formula & space group & system & method & remark & result \\
\hline
diamond cubic silicon & - & Si self-interstitial complexed with a substitutional Pt impurity, total magnetic moment 1 μB for q = +1 and 0 μB for q = 0 & DD-r2SCAN & it has rearranged away from the named sites & configuration-coordinate difference ΔQ between the q = +1 and q = 0 equilibrium geometries 1.09 amu^½ Å; maximum ionic displacement between the +1 and 0 charge states 0.08 Å \\
beta-Ga2O3 & C2/m & vacancy of Ga next to interstitial H, on the Ga site with 4 O neighbours at a mean 1.84 Å, net spin 1 μB at charge -1 and 0 μB at charge -2, in a metastable form at charge -2 & DD-r2SCAN & - & configuration-coordinate difference ΔQ between the q = -1 and q = -2 equilibrium geometries 2.45 amu^½ Å; maximum ionic displacement between the -1 and -2 charge states 0.18 Å \\